DFT results

crystal, space group, theory, result
ZnMoN2, "P6_3mc, no. 186", r²SCAN, bulk modulus 259 GPa
NaGaTe2, "I-42d, no. 122", GGA-PBE, V/N 35.2 Å³/atom
Cs2Cu3SnF12, "R-3m, no. 166", r²SCAN+rVV10, V/N 16.1 Å³/atom
LiBa2Fe2N3, "C2/c, no. 15", r²SCAN, V/N 17.2 Å³/atom